Calculated properties

| formula | space group | functional | result |
|---|---|---|---|
| Be₂(PO₄)F | C2/c, monoclinic | r²SCAN | V/N 11.5 A^3/atom |
| EuSe₂ (europium diselenide) | I4/mcm, tetragonal | the free ion's multiplets | effective magnetic moment of the free f ion at 300 K 7.9 μB |